Calculated properties

orthorhombic LuGaSb [Imma, #74] by revPBE+D3(BJ) -> density of states within about 0.2 eV of the Fermi energy 0.431 states/eV per atom
hexagonal ZrSe [P6$_{3}$/mmc, #194] by GGA-PBEsol -> density of states within about 0.2 eV of the Fermi energy 0.340 states/eV per atom, mean magnitude of the group velocity on the Fermi surface 4.364 10⁵ m/s
hexagonal Li$_{2}$Ag [P6/mmm, #191], fixed Li$_{2}$Pd cell by GGA-PBEsol -> density of states within about 0.2 eV of the Fermi energy 0.332 states/eV per atom, mean magnitude of the group velocity on the Fermi surface 7.532 10⁵ m/s
orthorhombic Ru$_{2}$ClBr$_{5}$ [Amm2, #38], under uniaxial strain of -1.5% in the [100] direction, other dimensions fixed by PBE+D3(BJ) -> density of states within about 0.2 eV of the Fermi energy 0.706 states/eV per atom, E(ε) − E(0) 1.482 meV atom⁻¹, uniaxial stress (tension positive) -1.401 GPa